| compound | space group | system | method | remark | result | experiment |
|---|---|---|---|---|---|---|
| KBaLaWO₆ | F4̄3m, No. 216 | - | DFT-HSE06 | - | calculated E_g^dir 3.98 eV | - |
| CdO | Pm3̄m, No. 221 | (210)-oriented surface | DFT-r2SCAN | perhaps lowered by a distortion | specific surface energy 0.73 J/m² | CdO (Fm-3m): mean surface energy = 0.5 J/m² (rough surface enthalpy from heat of dissolution of powder, heat of solution calorimetry) |
| La2InBi4 | P-4m2 | - | r²SCAN+rVV10 | - | B_0 50 GPa | - |
| Sr₄SnN₄ | P1̄, No. 2 | - | r²SCAN+rVV10 | - | B_0 77 GPa | - |
| SrGaP | Pnma, No. 62 | - | Boltzmann equation in the hybrid HSE06 | without scattering by electrons; metallic, and in good metals electrons carry most of the heat; the lattice part leaves out scattering by electrons, so may be too high | ratio of largest to smallest principal lattice thermal conductivity at 300 K from the phonon Boltzmann equation at the HSE06 level 1.64; lattice contribution to the thermal conductivity at 300 K, minimized over direction (Boltzmann equation, HSE06 hybrid functional) 3.23 W m-1 K-1; HSE06-BTE ⟨κ_l⟩ at 300 K 3.93 W m-1 K-1; κ_l,avg (HSE06, T = 300 K, grain size 20 nm) 1.68 W m-1 K-1 | - |
| BaCdPF | P4/nmm, No. 129 | - | DFT-r2SCAN | - | modulus of rigidity (G) 29 GPa; elastic modulus (E) 74 GPa | - |
| La₃Pt₄ | R3̄, No. 148 | - | DFT-r2SCAN | - | modulus of rigidity (G) 24 GPa; elastic modulus (E) 66 GPa | - |
| CuZn₂AlS₄ | I4̄2m, No. 121 | (110)-oriented surface | DFT-r2SCAN | - | specific surface energy 0.61 J/m² | - |
| ZrCu4Si3 | P4/mmm | - | DFT-r2SCAN | - | net magnetization 0.00 μB per atom | - |
| KNi₄P₂ | Cmmm, No. 65 | - | DFT-r2SCAN | - | E_form -0.41 eV atom⁻¹ | - |
| Al₂GeSe | I4̄2d, No. 122 | gap: HSE06, wavelength: 589, thickness: 500 | r²SCAN+rVV10 with independent particles and HSE06's gap, where absorption reaches 1 per μm | by direct transitions alone, 0.65 eV above the indirect gap | photon energy at α = 1 × 10⁴ cm⁻¹ 2.44 eV | - |
| Sr₃NpO₆ | R3̄, No. 148 | - | DFT-r2SCAN | - | calculated E_g^dir 2.27 eV | - |